Computed values

We ran DD-PBE0 on HSE06 geometries on a vanadium dopant on a Si site paired with a Si-on-C antisite defect in 4H-SiC (4H polytype, charge -1, spin 1, on the quasi-cubic site of C and the quasi-cubic site of Si, about C3v symmetry, nucleus: C with 4 Si at 1.87 to 1.89 Å, 3.99 Å from the atom with the most spin, mean of 6 alike) and found that its A$_{iso}$(¹³C) is 4.73 MHz, its ¹³C anisotropic hyperfine parameter b (A∥ = a + 2b) is 0.52 MHz and its integrated spin magnetization in the atom's Voronoi volume is 0.008 electrons.
We ran PBEsol on HSE06 geometries on Pt on C's site in C in Fd-3m (charge +1, spin 1/2, about C3v symmetry, nucleus: C with 3 C at 1.49 to 1.52 Å and 1 Pt at 1.86 Å, 3.12 Å from the atom with the most spin, mean of 3 alike) and found that its A$_{iso}$(¹³C) is 1.80 MHz, its ¹³C anisotropic hyperfine parameter b (A∥ = a + 2b) is 4.18 MHz and its integrated spin magnetization in the atom's Voronoi volume is 0.038 electrons.